Simulation summary

* vitreous Nb₂O₅, reaction Nb-O + HF → Nb-F + H-O of one molecule with one Nb-O bond, single representative site in the absence of the molecule, bond length 2 Å, bond angle 163° at O, nearest neighbors 6 O for the attacked Nb and 2 Nb for the leaving O: r2SCAN+rVV10 (remark: a learned potential made the glass) partial charge of the attacked niobium from Bader analysis 2.87 e, QTAIM charge of the leaving O atom -1.13 e